Simulation summary

[DFT (r2SCAN)] Al6Ca2O11 [Pnnm]: K_0 = 109 GPa
[DFT (r2SCAN)] TiZr3C2N2 [R-3m]: K_0 = 249 GPa